Computed values

Q: What does r2SCAN give for an O atom (bonded to 2 Ga and 1 Zn; 3.64 Å from the defect) at an O vacancy (charge +2; the missing O was bonded to 1 In and 2 Zn; nearest metals Zn at 2.6 Å, Zn at 2.7 Å, In at 3.1 Å, Zn at 3.5 Å and Ga at 3.6 Å) in amorphous InGaZnO4 (cooled at 270 K/ps) (remark: not checked against measurements; a learned potential made the glass; includes a lasting rearrangement of the glass; without the cell's charged background, about 0.2 eV higher per unit of positive charge; with the core hole its sign may differ)?
A: The initial-state ΔBE(O 1s) vs. the O mean in the defect-free film is 0.64 eV and the initial-state contribution to the O 1s binding energy shift, referenced to the same atom with no defect present is 0.43 eV.

Task: estimate the r2SCAN result for an O atom (bonded to 4 In; to 3 In without the defect; 2.99 Å from the defect) at interstitial H (charge -1; as a hydroxyl; nearest metals In at 2.4 Å, In at 2.6 Å, In at 2.6 Å, In at 2.9 Å and In at 3.0 Å) in amorphous indium zinc oxide with an atomic In:Zn ratio of 5:1 (remark: not checked against measurements; a learned potential made the glass; it may ionize in a larger cell; metals trap two of the electrons, and in HSE06 such forms are almost never as stable as charge +1; includes a lasting rearrangement of the glass; without the cell's charged background, about 0.2 eV higher per unit of positive charge; with the core hole its sign may differ).
Answer: initial-state ΔBE(O 1s) vs. the O mean in the defect-free film 0.72 eV and initial-state contribution to the O 1s binding energy shift, referenced to the same atom with no defect present 0.96 eV

Task: estimate the r2SCAN result for an O atom (bonded to 3 In; 2.57 Å from the defect) at an O vacancy holding two H (charge 0; as two H on metals; the missing O was bonded to 4 In; nearest metals In at 2.0 Å, In at 2.2 Å, In at 2.3 Å, In at 2.6 Å and In at 3.7 Å) in amorphous form of In2O3 (remark: not checked against measurements; a learned potential made the glass; with the core hole its sign may differ).
Answer: initial-state ΔBE(O 1s) vs. the O mean in the defect-free film -0.29 eV and initial-state contribution to the O 1s binding energy shift, referenced to the same atom with no defect present -0.22 eV

Q: What does r2SCAN give for an O atom (bonded to 2 In and 1 Ga; 2.91 Å from the defect) at an O vacancy (charge 0; the missing O was bonded to 4 In; nearest metals In at 1.6 Å, In at 2.0 Å, In at 2.2 Å, In at 2.6 Å and Ga at 3.7 Å) in amorphous In-Ga-Zn oxide (In:Ga:Zn = 4:1:1) (remark: not checked against measurements; a learned potential made the glass; it may ionize in a larger cell; with the core hole its sign may differ)?
A: The initial-state ΔBE(O 1s) vs. the O mean in the defect-free film is 0.12 eV and the initial-state contribution to the O 1s binding energy shift, referenced to the same atom with no defect present is 0.31 eV.